Calculated properties

r2SCAN+U run on MnH₂P₂O₇ (space group C2/c) finished: constant-volume specific heat capacity at 298 K = 0.733 J/g·K